Task: estimate the r2SCAN result for MgH2 [Pbca].
Answer: per-atom electron population of the occupied H(1s) states 1.7 and VBM-referenced center of mass of the occupied H 1s partial DOS -3.15 eV

Task: estimate the r2SCAN+U result for Tl2NiHfO6 [R3].
Answer: per-atom electron population of the occupied Tl(6s) states 0.8, VBM-referenced center of mass of the occupied Tl 6s partial DOS -5.46 eV, per-atom electron population of the occupied Tl(6p) states 0.7, VBM-referenced center of mass of the occupied Tl 6p partial DOS -3.22 eV, per-atom electron population of the occupied Ni(3d) states 8.2 and VBM-referenced center of mass of the occupied Ni 3d partial DOS -2.25 eV

Task: estimate the r2SCAN+rVV10 result for PbUBr6 [C2/c].
Answer: per-atom electron population of the occupied Br(4p) states 5.2 and VBM-referenced center of mass of the occupied Br 4p partial DOS -2.48 eV

Q: What does r2SCAN+U give for AgMnP2O7 [P2_1/c]?
A: The per-atom electron population of the occupied Ag(4d) states is 9.9, the VBM-referenced center of mass of the occupied Ag 4d partial DOS is -1.02 eV, the per-atom electron population of the occupied Mn(3d) states is 4.8, the VBM-referenced center of mass of the occupied Mn 3d partial DOS is -3.79 eV, the per-atom electron population of the occupied P(3p) states is 1.1 and the VBM-referenced center of mass of the occupied P 3p partial DOS is -6.29 eV.

Task: estimate the r2SCAN result for Zr3Al3N [Fd-3m].
Answer: per-atom electron population of the occupied Zr(4d) states 2.9, mean energy of the filled zirconium 4d states measured from the Fermi level -2.13 eV, per-atom electron population of the occupied Al(3p) states 2.3, mean energy of the filled aluminum 3p states measured from the Fermi level -3.47 eV, per-atom electron population of the occupied N(2p) states 4.1 and mean energy of the filled nitrogen 2p states measured from the Fermi level -4.54 eV

Task: estimate the r2SCAN result for Hf10AgSb5 [I422].
Answer: per-atom electron population of the occupied Hf(5d) states 3.2, mean energy of the filled hafnium 5d states measured from the Fermi level -2.05 eV, per-atom electron population of the occupied Ag(4d) states 9.6, mean energy of the filled silver 4d states measured from the Fermi level -5.75 eV, per-atom electron population of the occupied Sb(5s) states 1.4 and mean energy of the filled antimony 5s states measured from the Fermi level -10.73 eV

Q: What does r2SCAN give for Ca3Ni8Sn [R3m]?
A: The per-atom electron population of the occupied Ni(3d) states is 9.0, the mean energy of the filled nickel 3d states measured from the Fermi level is -1.73 eV, the per-atom electron population of the occupied Sn(5s) states is 1.6, the mean energy of the filled tin 5s states measured from the Fermi level is -8.03 eV, the per-atom electron population of the occupied Sn(5p) states is 3.1 and the mean energy of the filled tin 5p states measured from the Fermi level is -3.88 eV.

Task: estimate the r2SCAN+rVV10 result for C7H7N3O2 [Pc].
Answer: per-atom electron population of the occupied C(2p) states 2.8, VBM-referenced center of mass of the occupied C 2p partial DOS -5.18 eV, per-atom electron population of the occupied H(1s) states 0.6, VBM-referenced center of mass of the occupied H 1s partial DOS -6.61 eV, per-atom electron population of the occupied O(2p) states 4.4 and VBM-referenced center of mass of the occupied O 2p partial DOS -4.13 eV

Q: What does r2SCAN give for Zr(O2)(SO4) [Pnma]?
A: The per-atom electron population of the occupied Zr(4d) states is 1.7, the VBM-referenced center of mass of the occupied Zr 4d partial DOS is -5.41 eV, the per-atom electron population of the occupied S(3p) states is 1.2, the VBM-referenced center of mass of the occupied S 3p partial DOS is -7.95 eV, the per-atom electron population of the occupied O(2p) states is 4.7 and the VBM-referenced center of mass of the occupied O 2p partial DOS is -4.39 eV.

Task: estimate the r2SCAN result for Sc4NS3 [Cmmm].
Answer: per-atom electron population of the occupied Sc(3d) states 1.7, mean energy of the filled scandium 3d states measured from the Fermi level -3.41 eV, per-atom electron population of the occupied N(2p) states 4.3, mean energy of the filled nitrogen 2p states measured from the Fermi level -4.41 eV, per-atom electron population of the occupied S(3p) states 4.8 and mean energy of the filled sulfur 3p states measured from the Fermi level -5.34 eV

Q: What does r2SCAN+rVV10 give for CsK2BSe3 [Pmmn]?
A: The per-atom electron population of the occupied Cs(5p) states is 6.0, the VBM-referenced center of mass of the occupied Cs 5p partial DOS is -8.59 eV, the per-atom electron population of the occupied K(3p) states is 6.0, the VBM-referenced center of mass of the occupied K 3p partial DOS is -13.76 eV, the per-atom electron population of the occupied B(2p) states is 2.3 and the per-atom electron population of the occupied Se(4p) states is 4.9.

Task: estimate the r2SCAN+rVV10 result for Nb3Te5 [P1].
Answer: per-atom electron population of the occupied Nb(4d) states 4.4, mean energy of the filled niobium 4d states measured from the Fermi level -2.45 eV, per-atom electron population of the occupied Te(5s) states 1.7, mean energy of the filled tellurium 5s states measured from the Fermi level -11.66 eV, per-atom electron population of the occupied Te(5p) states 4.2 and mean energy of the filled tellurium 5p states measured from the Fermi level -3.37 eV

Q: What does r2SCAN give for SrAu4Ga2Al [R-3m]?
A: The per-atom electron population of the occupied Au(5d) states is 9.6, the mean energy of the filled gold 5d states measured from the Fermi level is -5.21 eV, the per-atom electron population of the occupied Ga(4s) states is 1.5, the mean energy of the filled gallium 4s states measured from the Fermi level is -6.18 eV, the per-atom electron population of the occupied Ga(4p) states is 2.4 and the mean energy of the filled gallium 4p states measured from the Fermi level is -3.38 eV.

Task: estimate the r2SCAN result for Th3SnN3 [C2/m].
Answer: per-atom electron population of the occupied Sn(5p) states 3.0, mean energy of the filled tin 5p states measured from the Fermi level -1.37 eV, per-atom electron population of the occupied N(2p) states 3.8 and mean energy of the filled nitrogen 2p states measured from the Fermi level -3.29 eV

Task: estimate the r2SCAN result for Ti5GaSb3 [P63/mcm].
Answer: per-atom electron population of the occupied Sb(5s) states 1.5, mean energy of the filled antimony 5s states measured from the Fermi level -10.59 eV, per-atom electron population of the occupied Sb(5p) states 3.6 and mean energy of the filled antimony 5p states measured from the Fermi level -4.09 eV

Task: estimate the r2SCAN result for K2P2O5F2 [C2/c].
Answer: per-atom electron population of the occupied F(2p) states 5.5 and VBM-referenced center of mass of the occupied F 2p partial DOS -5.20 eV

Task: estimate the r2SCAN result for PtAg5 [Cmmm].
Answer: per-atom electron population of the occupied Pt(5d) states 9.4, mean energy of the filled platinum 5d states measured from the Fermi level -2.20 eV, per-atom electron population of the occupied Ag(4d) states 9.9 and mean energy of the filled silver 4d states measured from the Fermi level -4.58 eV

Q: What does r2SCAN give for La4C5 [Pbam]?
A: The per-atom electron population of the occupied La(5d) states is 1.9, the mean energy of the filled lanthanum 5d states measured from the Fermi level is -2.45 eV, the per-atom electron population of the occupied La(4f) states is 0.2, the mean energy of the filled lanthanum 4f states measured from the Fermi level is -2.16 eV, the per-atom electron population of the occupied C(2p) states is 3.0 and the mean energy of the filled carbon 2p states measured from the Fermi level is -3.72 eV.

Task: estimate the r2SCAN+U result for Fe(SO4)F [C2/c].
Answer: per-atom electron population of the occupied Fe(3d) states 5.6, VBM-referenced center of mass of the occupied Fe 3d partial DOS -5.74 eV, per-atom electron population of the occupied S(3p) states 1.2, VBM-referenced center of mass of the occupied S 3p partial DOS -6.13 eV, per-atom electron population of the occupied O(2p) states 4.9 and VBM-referenced center of mass of the occupied O 2p partial DOS -2.87 eV

Task: estimate the r2SCAN result for Fe2Pd8Te [C2/m].
Answer: per-atom electron population of the occupied Fe(3d) states 6.3, mean energy of the filled iron 3d states measured from the Fermi level -4.06 eV, per-atom electron population of the occupied Pd(4d) states 9.3, mean energy of the filled palladium 4d states measured from the Fermi level -2.95 eV, per-atom electron population of the occupied Te(5s) states 1.7 and mean energy of the filled tellurium 5s states measured from the Fermi level -12.48 eV

Q: What does r2SCAN give for CaY2GaO [P4/mmm]?
A: The per-atom electron population of the occupied Y(4d) states is 2.0, the mean energy of the filled yttrium 4d states measured from the Fermi level is -2.43 eV, the per-atom electron population of the occupied Ga(4s) states is 1.3, the mean energy of the filled gallium 4s states measured from the Fermi level is -6.41 eV, the per-atom electron population of the occupied Ga(4p) states is 2.9 and the mean energy of the filled gallium 4p states measured from the Fermi level is -1.89 eV.

Task: estimate the r2SCAN result for Sc6GeAs2S3 [C2/m].
Answer: per-atom electron population of the occupied Sc(3d) states 1.8, mean energy of the filled scandium 3d states measured from the Fermi level -3.23 eV, per-atom electron population of the occupied Ge(4s) states 1.4, mean energy of the filled germanium 4s states measured from the Fermi level -8.74 eV, per-atom electron population of the occupied Ge(4p) states 3.4 and mean energy of the filled germanium 4p states measured from the Fermi level -2.15 eV

Task: estimate the r2SCAN+rVV10 result for Rb2Mg3S4 [Ibam].
Answer: per-atom electron population of the occupied Rb(4p) states 6.0, VBM-referenced center of mass of the occupied Rb 4p partial DOS -9.92 eV, per-atom electron population of the occupied S(3p) states 5.4 and VBM-referenced center of mass of the occupied S 3p partial DOS -1.15 eV

Task: estimate the r2SCAN result for CaPd5 [P6/mmm].
Answer: per-atom electron population of the occupied Pd(4d) states 9.4 and mean energy of the filled palladium 4d states measured from the Fermi level -2.57 eV

Q: What does r2SCAN give for MgZr5Ru4 [P4/mmm]?
A: The per-atom electron population of the occupied Zr(4d) states is 3.0, the mean energy of the filled zirconium 4d states measured from the Fermi level is -2.55 eV, the per-atom electron population of the occupied Ru(4d) states is 7.4 and the mean energy of the filled ruthenium 4d states measured from the Fermi level is -2.75 eV.

Q: What does r2SCAN give for Sr2Bi2O5 [P2_1/c]?
A: The per-atom electron population of the occupied Bi(6s) states is 1.6, the VBM-referenced center of mass of the occupied Bi 6s partial DOS is -8.52 eV, the per-atom electron population of the occupied Bi(6p) states is 1.6, the VBM-referenced center of mass of the occupied Bi 6p partial DOS is -3.42 eV, the per-atom electron population of the occupied O(2p) states is 5.1 and the VBM-referenced center of mass of the occupied O 2p partial DOS is -2.14 eV.

Q: What does r2SCAN+rVV10 give for BaRhS2 [Cmcm]?
A: The per-atom electron population of the occupied Ba(5p) states is 6.0, the mean energy of the filled barium 5p states measured from the Fermi level is -12.75 eV, the per-atom electron population of the occupied Rh(4d) states is 8.0, the mean energy of the filled rhodium 4d states measured from the Fermi level is -2.21 eV, the per-atom electron population of the occupied S(3p) states is 4.9 and the mean energy of the filled sulfur 3p states measured from the Fermi level is -3.11 eV.

Q: What does r2SCAN+rVV10 give for C9H12N4O2S [C2/m]?
A: The per-atom electron population of the occupied N(2p) states is 3.7, the VBM-referenced center of mass of the occupied N 2p partial DOS is -5.24 eV, the per-atom electron population of the occupied S(3p) states is 4.3 and the VBM-referenced center of mass of the occupied S 3p partial DOS is -1.32 eV.

Q: What does r2SCAN give for Hf2ZrCoCu2Al3 [Amm2]?
A: The per-atom electron population of the occupied Cu(3d) states is 9.6, the mean energy of the filled copper 3d states measured from the Fermi level is -3.60 eV, the per-atom electron population of the occupied Al(3p) states is 2.5 and the mean energy of the filled aluminum 3p states measured from the Fermi level is -2.99 eV.

Q: What does r2SCAN+U give for LaBi4Fe5O15 [P1]?
A: The per-atom electron population of the occupied La(5d) states is 1.1, the VBM-referenced center of mass of the occupied La 5d partial DOS is -3.07 eV, the per-atom electron population of the occupied La(4f) states is 0.2, the VBM-referenced center of mass of the occupied La 4f partial DOS is -2.15 eV, the per-atom electron population of the occupied Bi(6s) states is 1.8 and the VBM-referenced center of mass of the occupied Bi 6s partial DOS is -8.40 eV.

Task: estimate the r2SCAN result for Ca3La2Ag9 [C222].
Answer: per-atom electron population of the occupied La(5d) states 2.4, mean energy of the filled lanthanum 5d states measured from the Fermi level -1.95 eV, per-atom electron population of the occupied La(4f) states 0.1, mean energy of the filled lanthanum 4f states measured from the Fermi level -1.61 eV, per-atom electron population of the occupied Ag(4d) states 9.8 and mean energy of the filled silver 4d states measured from the Fermi level -5.05 eV

Task: estimate the r2SCAN+U result for trititanium pentaoxide [P2/c].
Answer: per-atom electron population of the occupied Ti(3d) states 2.0, VBM-referenced center of mass of the occupied Ti 3d partial DOS -4.26 eV, per-atom electron population of the occupied O(2p) states 5.0 and VBM-referenced center of mass of the occupied O 2p partial DOS -5.12 eV